Calculated properties

NiSi2 (I4/mmm), neutral Si vacancy, under -0.75% of biaxial strain in the (001) plane, 24-atom cell, Ni-rich
functional: PET-OMat-S (machine-learned potential)
defect formation energy: 0.31 eV

(001) CaPd4P2 surface (P42/mnm), 3.7 Å thin film
functional: PBEsol
density of states within about 0.2 eV of the Fermi level: 0.538 states/eV per atom

(100) BaNiO2 surface (Cmcm), 14.1 Å thin film
functional: r2SCAN
ionization energy: 3.06 eV

CaHBr2 (P-1), Br-site Cl (site 2 of 2), sublattice concentration 1/16
functional: r2SCAN+SOC
remark: doubtful: it includes the strain energy of another functional's geometry
substitution energy: -0.43 eV

chalcopyrite copper indium sulfide, In-site Fe, sublattice concentration 1/8
functional: r2SCAN
substitution energy: 0.63 eV

TaNi4P2 (P42/mnm), (001) surface, 7.0 Å film
functional: r2SCAN
density of states within about 0.2 eV of the Fermi level: 0.716 states/eV per atom

(010) MgNiIn surface (Pnma), 4.3 Å thin film
functional: r2SCAN
mean distance to the nearest neighbour: 2.474 Å
distance between the film's outermost nuclei: 2.498 Å
shortest distance between two atoms: 2.327 Å

BeHg3S4 (I-42m)
functional: r2SCAN
computed smallest direct gap: 0.794 eV

WRu4Al3 (I4/mmm), neutral Al vacancy (site 2 of 2), 32-atom cell
functional: HSE06
density of states within about 0.4 eV of the Fermi level: 0.372 states/eV per atom

CoTeI (P21/m), 2D sheet, 1 ML
functional: HSE06+BSE
binding energy of the lowest direct exciton: 0.549 eV
energy of the lowest bright exciton: 1.092 eV

(10-10) RhAl6Ge2 surface (P-62m), 17.5 Å thin film
functional: r2SCAN
density of states within about 0.2 eV of the Fermi level: 0.222 states/eV per atom

(110) TaMo3 surface (Fm-3m), 11.2 Å thin film
functional: r2SCAN
density of states within about 0.2 eV of the Fermi level: 0.707 states/eV per atom